Task: estimate the HSE result for ordered MgMnTe0.5Se1.5 (space group Fmm2) (remark: not the ground state).
Answer: highest spin magnetic moment among all atomic sites 4.489 Bohr magnetons

Task: estimate the HSE result for Ca substituting for Mg (6-fold site) in Mg2TiO4 (space group P4122) (1 in 8).
Answer: calculated max. energy gap near EF 5.074 eV and calculated HOMO-LUMO gap 5.074 eV

Q: What does vdW-DF3-opt1 give for Mg substituting for Nb (12-fold site) in Nb3B2 (space group P4/mbm) (1 of 18 replaced)?
A: The density of states N(E) averaged over approximately EF ± 0.4 eV is 0.353 states/eV per atom.

Task: estimate the r²SCAN result for La4GeP2 (space group Cmcm).
Answer: lattice parameter a 4.305 Å, cell length b 13.92 Å, c 14.07 Å, calculated density 5.435 g/cm^3, average distance from each atom to its closest neighbor 2.922 Å and min. internuclear distance 2.869 Å

Task: estimate the r²SCAN result for the (11-20) facet of ordered CaAuAs0.5Sb0.5 (space group P3m1) (film thickness 6.8 Å).
Answer: ionization energy 4.63 eV

Task: estimate the MS-PBEl result for a neutral missing In atom in InIr4Ti3 (space group P4/mmm) (32-atom supercell).
Answer: density of states N(E) averaged over approximately EF ± 0.4 eV 0.520 states/eV per atom

Q: What does HISS give for the (11-20) surface of BaPtTeO6 (space group P312) (5.3 Å film) (remark: doubtful: the cells may differ in a second way, such as a distortion that only some of them made, so their differences needn't come from the stated change)?
A: The calculated band gap is 2.41 eV.

Q: What does r²SCAN give for a neutral missing Fr atom in NbFrOBr4 (space group C2) (35-atom supercell)?
A: The mean radial displacement of the defect's first coordination shell (positive outward) is -0.059 Å and the largest displacement of a host atom is 0.688 Å.

Q: What does LDA give for Ag2Au9Mn (space group P4/mmm) (remark: not the ground state)?
A: The density of states N(E) averaged over approximately EF ± 0.4 eV is 0.368 states/eV per atom, the spin polarization near the Fermi level is -22.60 % and the highest spin magnetic moment among all atomic sites is 4.091 Bohr magnetons.

Task: estimate the HSE result for Sn substituting for Ga in Ga2Zn5La (space group Immm) (1 of 8 replaced).
Answer: density of states N(E) averaged over approximately EF ± 0.4 eV 0.223 states/eV per atom

Q: What does GGA-PBEsol give for the (110) facet of ZnRhSc2 (space group Fm-3m) (film thickness 4.6 Å)?
A: The electron work function is 3.41 eV.

Task: estimate the r²SCAN+D4 result for Cd substituting for Zn (next to 4 S) in ordered Mg0.5Zn0.5S0.75Se0.25 (space group R3m) (1 of 8 replaced).
Answer: substitution energy E_sub 0.30 eV